DFT results

Task: estimate the HSE06 result for the hydrogen–magnesium complex (Hᵢ–Mg_B) in zinc-blende BN (charge +1, spin 1/2, about Cs symmetry, nucleus: B with 4 N at 1.52 to 1.57 Å, 1.52 Å from the atom with the most spin, mean of 2 alike) (remark: probably depends on the cell's size).
Answer: quadrupole coupling eQVzz/h of ¹¹B -0.33 MHz, field-gradient asymmetry η 0.34, net spin on the atom (in its Voronoi cell) -0.002 electrons, net s spin on the atom (in its PAW sphere) -0.003 electrons and net p spin on the atom (in its PAW sphere) -0.004 electrons